At the optB88-vdW//rev-vdW-DF2 level, the reaction N2H4* → 2 NH2* on Mo(110) precovered with 2.3 acac per nm² (1.75 nm² cell, acac: acetylacetonate) (remark: the same calculation in rev-vdW-DF2 missed its lab check on clean surfaces' barriers; the layer has a lower arrangement that the search missed; the clean surface's cell may differ in width) shows a ΔΔE_TS (covered − clean, each vs. gas phase) of 0.04 eV.

According to r2SCAN+rVV10//rev-vdW-DF2, the reaction Ru(EtCp)2* → Ru(cyclo[C(CH2CH3)CCHCHCH])(EtCp)* + H* on Ru(10-15) precovered with 5.9 O per nm² (1.69 nm² surface supercell) (remark: the same calculation in rev-vdW-DF2 missed its lab check on clean surfaces' barriers; the layer rearranges into a higher form than its reference, and a lower one may exist; the search may have missed a lower arrangement of the layer; it binds differently on the clean surface) has a ΔΔE_TS (covered − clean, each vs. gas phase) of 1.47 eV.

At the r2SCAN+rVV10//rev-vdW-DF2 level, the reaction Ir(CH2CHCHCH2)(Cp)* → Ir(CH2CHCCH2)(Cp)* + H* on Ir(211) precovered with 7.7 CO per nm² (1.82 nm² cell) (remark: the same calculation in rev-vdW-DF2 missed its lab check on clean surfaces' barriers; the clean surface was searched harder than the layer; it binds differently on the clean surface) shows a ΔΔE_TS (covered − clean, each vs. gas phase) of 2.25 eV.